Simulation summary

- Na$_2$La$_2$Ti$_3$O$_{10}$ (space group No. 139): r2SCAN+D3(BJ) mean electron effective mass 0.63 m_e
- YbNbO$_4$ (space group No. 65): PBE (remark: 4f levels left out) hole mass (harmonic mean over directions) 2.271 m_e